First-principles data

## Lu$_{2}$HfN$_{3}$ (P-3m1, No. 164)
PET-OMat-S (machine-learned potential) results
K$_{0}$: 210 GPa

## Y$_{2}$In$_{2}$Se$_{3}$S$_{3}$ (P1, No. 1)
PBEsol results
K$_{0}$: 63 GPa